DFT-LDA run on Nb2CrMn (Fm-3m) (remark: doubtful: it includes the strain energy of another functional's geometry) finished: E_form = -0.01 eV/atom